According to ωB97X-D3(BJ), the abstraction TS for TiBr₄(g) + CH₃(g) → TiBr₃(g) + CH₃Br(g) (doublet path) has a breaking Ti–Br bond length of 2.31 angstrom, an order of the breaking titanium-bromine bond from Mayer analysis of 1.14, an incipient C–Br bond distance of 2.53 angstrom and a C–Br Mayer bond order (forming bond) of 0.31.
According to ωB97X-D3(BJ), gaseous SiH2(SMe2)⁺ (doublet, cation of: (dimethyl sulfide)dihydridosilicon) has a Si–H distance (center to ligand) of 1.479 angstrom, a Si–S interatomic distance of 2.218 angstrom, an angle between two Si–H bonds of 116 ° and an angle subtended at Si by H and S of 103 °.
At the PBEsol + Landauer transport level, the bcc Mo(001) / fcc Ir(001) junction (listed from the bottom up, matched at 10:13 surface cells, strained by up to 0.8%, each crystal's close-packed rows turned from the last one's by 15°) (remark: the same calculation in r2SCAN missed its lab check; an idealized interface) shows an AR of 1.33 fΩ m², a mean reflection coefficient for electrons arriving from the bottom Mo layer of 60.5 %, an electron reflection coefficient R (mean), top Ir side incidence of 74.8 % and a Landauer conductance per unit area of 0.5075 ×10¹⁵ S/m².
According to r2SCAN+rVV10 on rescaled rev-vdW-DF2 geometries, one iodine atom replacing silicon 2.1 Å into CsCl-type RuSi from the (110) facet terminated by ruthenium and silicon (remark: the same calculation in rev-vdW-DF2 missed its lab check on pure metals) has an E_sub (I from HI(g) − ½H₂(g), Si to Si(s)) of 5.65 eV and an energy change on moving the impurity to this site from an equivalent site 4.2 Å below the surface of -0.15 eV.
According to DFT (PBEsol), perovskite-phase SrTiO₃ with Ba occupying 3 of the Sr sites in 4 formula units (lowest arrangement found, (001) film clamped to the lattice of LaNiO3, space group P4mm) (remark: not checked against measurements; for one orientation of the dopants) has a strain energy relative to the unstrained cell of 165.7 meV per formula unit, a mean of the two in-plane principal stresses (tension taken as positive) of -9.7 GPa and an epitaxial strain (biaxial, positive if tensile) of -4.29 %.
According to PW6B95-D3(BJ)//ωB97X-D3(BJ), the gas-phase ligand exchange via proton transfer TiCl₄ + (CH₃)₂NNH₂ → Ti(CH₃N(CH₃)NH)Cl₃ + HCl (remark: the same calculation in ωB97M-V missed its lab check on activation energies) has a ΔH‡(298 K) relative to separated reactants on the singlet surface of 9.9 kJ/mol.
At the DFT (r2SCAN) level, a Zn atom (neighbours O at 1.91, 1.95 and 1.96 Å; nearest metal Zn at 2.84 Å; 2.03 Å from the defect) at an O vacancy (charge +1; the missing O was bonded to 1 In and 3 Zn; nearest metals Zn at 1.9 Å, Zn at 2.0 Å, Zn at 2.1 Å, In at 2.2 Å and Zn at 3.1 Å) in amorphous ternary oxide containing indium and zinc in a mole ratio of 1 to 3 (remark: a learned potential made the glass; it may ionize in a larger cell; this form is never the stable one in HSE06) shows a s-channel spin population in the atom's projector augmented-wave sphere of 0.014 electrons, a p-orbital spin population in the atom's PAW sphere of 0.024 electrons and a net spin of d character in the atom's projector augmented-wave sphere of 0.013 electrons.
At the DFT (r2SCAN) level, P21/c monoclinic ZrO₂ with cation-site La (12.5%) and anion-site F (6.25%) (stress-free, one quasi-random Zr28La4O60F4 cell) shows a mean static k value at fixed strain of 21.2, an ε_min^S (static, smallest principal value) of 19.0, a second-largest principal static permittivity at constant strain of 21.0 and a maximum principal static dielectric constant, strain-clamped of 23.6.
At the ωB97M-V//ωB97X-D3(BJ) level, the gas-phase dissociative ionization e⁻ + Et2S2 → CH3CH2SSCH2CH2 + H⁺ + 2 e⁻ (parent molecule: diethyl disulfide) (remark: not checked against measurements) shows a 0 K thermochemical limit for the reaction of 17.71 eV.
According to PBEsol ΔSCF on r2SCAN+rVV10 geometries, a C atom (in C2H5S; bonded to 3 H and C) of the adsorbed product of the step EtSH → SEt* + H* (EtSH dissociates at a bond to H) on adsorbate-free Mo(110) (coverage 0.89 per nm²) (remark: its lab check passed, but had no case like this; the product may have lower forms) has a C 1s BE (vs. E_F, one-point calibration to experiment) of 285.09 eV.
According to DFT (PBEsol), a single Ni adatom on the Ti(0001) surface (remark: the same calculation in r2SCAN+rVV10 missed its lab check on metal adatoms; the program warned about an electronic state) has an adatom adsorption energy, E_ads = E(slab+atom) − E(slab) − E(atom) of -5.604 eV.
According to r2SCAN+rVV10, Ruddlesden-Popper Ca2HfO4 ((001) film at -2% biaxial strain, space group Pbca, the ideal Ruddlesden-Popper cell's axes a ≤ b) (remark: not checked against measurements) has a lattice parameter a of 3.938 angstrom, a b of 3.938 angstrom, a length of lattice vector c of 12.068 angstrom, a V/Z of 93.58 Å^3 and a mean metal–anion–metal bridging angle between octahedra of 146.2 °.
At the a collision-limit estimate on r2SCAN-D4//PBE0-D3(BJ) level, the gas-phase reaction WO(OEt)4 → WO(OEt)3 + OEt (remark: not checked against measurements) shows a log10 of an upper bound on the high-pressure rate constant in s⁻¹ at 200 °C of -19.4, a log10 of an upper bound on the high-pressure rate constant in s⁻¹ at 300 °C of -12.3 and a log10 of an upper bound on the high-pressure rate constant in s⁻¹ at 400 °C of -7.4.
At the r2SCAN+rVV10//rev-vdW-DF2 level, the dissociation of adsorbed SiCl₂(CH₃)₂ into adsorbed SiCl(CH₃)₂ and Cl on Ir(111) (remark: the same calculation in rev-vdW-DF2 missed its lab check) shows a transition-state energy relative to the adsorbed reactant of 0.47 eV and a TS energy vs. gas-phase reactant of -0.29 eV.
At the rev-vdW-DF2 level, the reaction SiICH2CHCH2* → CH2CHCH2* + SiI* on Si-terminated NiSi2(111) (remark: this method missed its lab check; no saddle, as the path falls straight to the products) shows an energy of the highest point on the proposed path relative to the adsorbed reactant of 0.67 eV.
At the LAK ΔSCF on r2SCAN geometries level, a Ga atom (with a share of the trapped electrons; neighbours O at 1.91, 1.98, 1.98 and 2.03 Å; nearest metal In at 2.83 Å; 3.22 Å from the defect) at interstitial H (charge -1; as a hydroxyl; nearest metals Ga at 2.5 Å, Ga at 2.6 Å, Ga at 2.6 Å, In at 2.9 Å and In at 2.9 Å) in a-InGaZnO (In:Ga:Zn = 2:3:1) (remark: not checked against measurements; a learned potential made the glass; it may ionize in a larger cell; metals trap two of the electrons, and in HSE06 such forms are almost never as stable as charge +1; without the cell's charged background, about 0.2 eV higher per unit of positive charge) shows a Ga 2p core-level binding energy shift relative to the Ga average in the defect-free film of -0.47 eV.